First-principles data

compound & space group & system & functional & remark & result \\
\hline
Tl2Mg5Ba & Immm & (110)-oriented surface & r²SCAN & - & E_vac − EF 2.89 eV \\
cubic K2SiF6(111) grown on GaSe(0001) (P63/mmc) & - & - & r2SCAN+rVV10 with HSE06 band edges & - & barrier height for holes going from the film to the substrate -4.41 eV; barrier height for electrons going from the substrate to the film 4.00 eV \\
TaScN2 & P63/mmc & - & r²SCAN & - & lattice mismatch strain on AlN(0001) (best symmetry-preserving match) 1.6 %; MCIA on AlN(0001) (mismatch ≤ 2%) 8 Å²; misfit strain for the best simple symmetry-preserving match to AlN(0001) 1.6 %; lattice mismatch strain with the AlN(0001) substrate at the best simple match 1.6 % \\
cubic V3Si(100)/orthorhombic Ba5Sb4(001) interface, lattice match 2 & - & - & r2SCAN+rVV10 & this method failed a lab check: work of separation & work of interfacial separation 1.41 J m⁻² \\
trigonal CdAs2O6(10-10) grown on cubic Ge(111) & - & - & r2SCAN+rVV10 with HSE06 band edges & - & barrier height for holes going from the film to the substrate -3.66 eV; barrier height for electrons going from the substrate to the film -0.110 eV \\
cubic Pd(111)/orthorhombic SnWO4(010) Schottky contact & - & - & r2SCAN+rVV10 with HSE06 band edges & this method failed a lab check: a barrier's change between two metals on one substrate & n-type barrier height 0.659 eV; p-type barrier height 1.12 eV \\
P3m1 CuScS2(11-20) on P42/mnm TiO2(110) & - & - & r2SCAN+rVV10 with HSE06 band edges & - & barrier height for holes going from the film to the substrate 2.59 eV; barrier height for electrons going from the substrate to the film 1.07 eV \\
monolayer MoSi2N4 on Bi(01-12) & - & - & r2SCAN+rVV10 with HSE06 band edges & this method failed a lab check: a barrier's change between two contacts, against spectra & n-type barrier height 0.396 eV; p-type barrier height 1.98 eV \\
K0.5Ag0.5TaO3/SrSnO3 grown on CaSnO3(001) & - & - & a dielectric-dependent hybrid + spin-orbit coupling & - & barrier height for holes going from the first layer to the second layer 0.778 eV; calculated energy gap of the first layer 3.59 eV; calculated energy gap of the second layer 4.52 eV \\
Fm-3m Al(111) on P-3m1 CaMg2Bi2(0001) & - & - & r2SCAN+rVV10 & - & closest atomic contact across the interface 2.76 angstrom; interfacial dipole shift 0.795 eV \\
rhombohedral B(10-11) grown on monoclinic Lu2Si2O7(010) & - & - & r2SCAN+rVV10 with HSE06 band edges & - & barrier height for holes going from the film to the substrate 4.14 eV; barrier height for electrons going from the substrate to the film -0.529 eV \\
tetragonal PdHg(101)/tetragonal TeO2(101) interface & - & - & r2SCAN+rVV10 & this method failed a lab check: work of separation & work of interfacial separation 0.600 J m⁻² \\
Ga2AsP(110) with an In overlayer & - & - & r²SCAN & - & interfacial energy γ 0.320 J m⁻² \\
Fm-3m LaS(100) on R-3m RbDyS2(0001) & - & - & r2SCAN+rVV10 & this method failed a lab check: work of separation & work of interfacial separation 0.190 J m⁻² \\
cubic Au(100)/tetragonal SnO(001) Schottky contact & - & - & r2SCAN+rVV10 with HSE06 band edges & this method failed a lab check: a barrier's change between two metals on one substrate & n-type barrier height -0.233 eV; p-type barrier height 0.475 eV \\
bilayer with WS2 on top of HfS2 & - & - & r2SCAN+rVV10 & - & adhesion energy 15.8 meV Å⁻²; interlayer distance d 3.38 angstrom; dipole-induced potential step at the interface -0.0279 eV \\